First-principles data

At the SevenNet-l3i5 (machine-learned potential) level, silver tantalum niobium oxide (Ag₂TaNbO₆) (Fm3̄m) shows a compression modulus of 201 GPa.

At the Stillinger-Weber (force field) level, Hg₂Cd₂S₃Se (R3m) shows a compression modulus of 62 GPa.